{"formula": "a-SiO2 with a surface OH coverage of 4.1 per nm²", "case": "MoO2Cl2 adsorbed on a full inhibitor layer of trimethoxy(propyl)silane (bound by Si(nPr)(OMe)3 + H* → SiC5H13O2* + CH4O; 2.8 per nm²), less one molecule per cell,, lateral cell area: 1.45 nm²", "xc": "transition-state theory on optB88-vdW//r²SCAN+rVV10", "remark": "not checked against measurements; one patch of a glass that a learned potential made; the slab has a lower form; with estimated vibrations", "Arrhenius E_des for intact molecular desorption at 400 °C [eV]": 0.93, "log10 of the molecular desorption rate constant in s⁻¹ at 250 °C": 8.6, "log10 of the molecular desorption rate constant in s⁻¹ at 400 °C": 10.6, "log10 of the molecular desorption rate constant in s⁻¹ at 550 °C": 11.9}